First-principles data

Q: What does M08-HX give for MoWSn2S8 [P-6m2]?
A: The calculated widest gap near the Fermi level is 2.490 eV and the calculated gap between filled and empty levels is 2.490 eV.

Q: What does LDA give for Pb2SnSSe2 [P-3m1] (remark: doubtful: it includes the strain energy of another functional's geometry)?
A: The formation energy is -0.5 eV per atom.

Q: What does vdW-DF give for a neutral P vacancy (site 1 of 4) in In7GaP4As4 [R3m] (48-atom cell) (remark: doubtful: the moment doesn't fit the electron count, so bands are partly filled on this k-mesh)?
A: The net spin moment of the cell is 0.869 μB and the largest spin moment on one atom is 0.158 μB.

Task: estimate the PET-OMat-S (machine-learned potential) result for the (11-20) face of BiCdSb [P3m1] (6.4 Å film).
Answer: surface energy 0.3 J/m²

Q: What does PBEsol give for Al3Ru6Nb2Ti [Immm]?
A: The density of states within about 0.4 eV of the Fermi level is 0.493 states/eV per atom, the shear modulus (Hill average) is 115.8 GPa, the Young's modulus (Hill average) is 299.7 GPa, the Poisson's ratio (Hill average) is 0.294, the longitudinal speed of sound in a polycrystal is 6.630 km/s and the transverse speed of sound in a polycrystal is 3.583 km/s.

Task: estimate the r²SCAN result for the (110) surface of CsVCl6 [F-43m] (10.6 Å film).
Answer: electron affinity 6.3 eV

Q: What does HSEsol give for a (10-10) thin film of La2GdO3 (about 9 Å thick (on the ordered crystal's own axes), with Lu for the outermost La)?
A: The calculated band gap is 0.0 eV.

Task: estimate the r2SCAN+D4 result for the (110) face of Ag2O3 (silver sesquioxide) [Fdd2] (16.2 Å film).
Answer: surface energy 1.8 J/m²

Q: What does r²SCAN give for the (010) face of OsPuB4 [Cmmm] (9.4 Å film) (remark: not the ground state)?
A: The density of states within about 0.2 eV of the Fermi level is 0.414 states/eV per atom, the spin polarisation near the Fermi level is 43.06 % and the largest spin moment on one atom is 4.429 μB.

Task: estimate the r²SCAN result for the Ga_Cd defect (site 1 of 3) in ZnCd6S7 [F222] (1 in 12).
Answer: lattice constant a 5.797 Å, lattice constant b 5.782 Å, lattice constant c 40.71 Å, mean distance from the doped site to its 4 nearest neighbours 2.365 Å and change in volume per atom -0.456 %

Task: estimate the PBEsol result for the Al_Ni defect in NiPdK2H6 [P-3m1] (1 in 6).
Answer: substitution energy 0.8 eV

Q: What does TASK give for Ag3Sc2 [I4/mmm]?
A: The density of states within about 0.4 eV of the Fermi level is 0.545 states/eV per atom.